{"compound": "TaMo4", "space_group": "R-3m", "method": "PBEsol+DMFT", "largest local d moment surviving at long times in the paramagnet [μB]": 0.057, "largest equal-time local magnetic moment of any d shell [μB]": 1.753, "quasiparticle mass enhancement factor m*/mb": 1.075}
{"compound": "Cu2YMg", "space_group": "Fm-3m", "method": "DFT-LDA", "E_form [eV atom⁻¹]": -0.19}
{"compound": "Zr2STe3", "space_group": "Cm", "method": "rVV10", "remark": "doubtful: it relaxed to a cell whose proportions differ from the given one's by over 8%", "atomic volume [A^3/atom]": 29.8}
{"compound": "PtNiF6", "space_group": "R-3", "system": "(10-10) biaxial strain, ε = +0.75%", "expt.": "unstrained PtNiF6 (LiSbF6 type, R-3): saturation moment per atom 0.136 μB (4.2 K, magnetization vs 1/H)", "method": "HSE06 hybrid DFT", "net magnetic moment μ [μB/atom]": 0.25}
{"compound": "NiCrBaAs2", "space_group": "I-4m2", "method": "TASK", "remark": "doubtful", "DOS within ~0.2 eV of EF [states/eV per atom]": 0.457, "spin polarisation near the Fermi level [%]": 99.66, "largest local spin magnetic moment μ_spin [μB]": 3.387}
{"compound": "Ag3Co2Ti3", "space_group": "P-62m", "system": "at the lattice parameters of Ti3Co2Cu3", "method": "DFT-LDA", "DOS within ~0.2 eV of EF [states/eV per atom]": 0.653}
{"compound": "InPdTiLi", "space_group": "F-43m", "method": "BEEF-vdW", "lowest ω_opt(Γ) (< 0 if imaginary) [1/cm]": 162.6}
{"compound": "TaMo3", "space_group": "Fm-3m", "method": "r2SCAN+SOC", "E_form [eV atom⁻¹]": -0.13}
{"compound": "GaAl2PBi2", "space_group": "P3m1", "system": "at the lattice parameters of GaAl2PSb2", "method": "MS2", "DOS within ~0.2 eV of EF [states/eV per atom]": 0.072}
{"compound": "cristobalite-type germania", "space_group": "P41212", "system": "under uniaxial strain of +2.25% in the [100] direction, other dimensions fixed", "expt.": "unstrained GeO2 (rutile, P42/mnm): band gap 4.68 eV", "method": "HISS", "theoretical band gap Eg [eV]": 6.80}
{"compound": "silver copper sulfide", "space_group": "P63/mmc", "method": "vdW-DF-cx", "remark": "doubtful: it relaxed to a cell whose proportions differ from the given one's by over 8%", "E_form [eV atom⁻¹]": -0.15}
{"compound": "Cr3Si", "space_group": "Fm-3m", "system": "+1.6% uniaxial strain along [001]", "method": "r2SCAN meta-GGA", "remark": "doubtful; without LO-TO splitting", "highest phonon wavenumber at q = 0 (without LO–TO splitting) [1/cm]": 357}
{"compound": "HgMg4Se2Te3", "space_group": "Imm2", "method": "PBEsol+U", "direction-averaged hole mass mh (harmonic mean) [mₑ]": 0.372}
{"compound": "LuCaNaH6", "space_group": "P-6", "system": "ε_biax = -1.5% in the (0001) plane, all other strains zero", "method": "r2SCANh", "theoretical band gap Eg [eV]": 4.26}
{"compound": "MoNiO3", "space_group": "R-3", "system": "(0001) biaxial strain, ε = -2%", "method": "HSE06 hybrid DFT", "E_strained − E_unstrained [meV per atom]": 8.920, "mean in-plane normal stress in the tension-positive convention [GPa]": -7.369}
{"compound": "Bi3K3Te2SSe3", "space_group": "Cm", "method": "PET-OMat-S (machine-learned potential)", "lowest ω_opt(Γ) (< 0 if imaginary) [1/cm]": 41.67}
{"compound": "Ga3PSb2", "space_group": "I-4m2", "system": "at 1 GPa", "method": "M06-SX", "theoretical band gap Eg [eV]": 1.00}
{"compound": "AlGa3BSb5", "space_group": "Imm2", "method": "TASK", "direction-averaged hole mass mh (harmonic mean) [mₑ]": 0.106}
{"compound": "Cd5ZnNi4Pd2", "space_group": "I4/mmm", "system": "pressurized to 3 GPa", "method": "DFT (PBEsol)", "remark": "without LO-TO splitting", "highest phonon wavenumber at q = 0 (without LO–TO splitting) [1/cm]": 245}
{"compound": "BeNaP", "space_group": "P-6m2", "method": "r2SCAN meta-GGA", "remark": "without LO-TO splitting", "highest phonon wavenumber at q = 0 (without LO–TO splitting) [1/cm]": 660}
{"compound": "HfLi2K2Te4", "space_group": "C222", "method": "r2SCAN meta-GGA", "mass per unit volume [g/cm³]": 4.147, "mean NN distance [Å]": 2.975, "lattice parameter along the a axis [Å]": 6.567, "b lattice parameter [Å]": 14.53, "c-axis lattice parameter [Å]": 6.554, "average of the 4 shortest interatomic distances from the Hf site [Å]": 2.715}
{"compound": "InPd2Au3", "space_group": "P-6m2", "method": "PET-OMat-S (machine-learned potential)", "E_form [eV atom⁻¹]": -0.14}
{"compound": "Pb2RaBaF8", "space_group": "P4/mmm", "method": "HSE06 hybrid DFT", "theoretical band gap Eg [eV]": 5.28}
{"compound": "titanite-type CaGe2O5", "space_group": "C2/c", "system": "(001) biaxial strain, ε = +1%", "method": "HSE06 hybrid DFT", "theoretical band gap Eg [eV]": 4.51}